Crystal	Symmetry	Functional	Result
Rb2(CO2)2(C2O4)	C2/m	hybrid DFT (HSE06)	theoretical minimum direct energy gap 4.81 eV; ρ 2.23 g cm⁻³
LaP3O9	P21/c	hybrid DFT (HSE06)	theoretical minimum direct energy gap 7.63 eV
LiHCO2·H2O	Amm2	hybrid DFT (HSE06)	theoretical minimum direct energy gap 6.66 eV
benitoite-type KZnP3O9	-	hybrid DFT (HSE06)	theoretical minimum direct energy gap 6.91 eV
trigonal kalsilite (KAlSiO4)	-	hybrid DFT (HSE06)	theoretical minimum direct energy gap 6.39 eV
Ba2InAlO5	P63/mmc	hybrid DFT (HSE06)	theoretical minimum direct energy gap 3.43 eV
BeThN2	Cmc21	hybrid DFT (HSE06)	theoretical minimum direct energy gap 2.29 eV
MoO3·H2O	C2	r2SCAN+rVV10	theoretical minimum direct energy gap 2.17 eV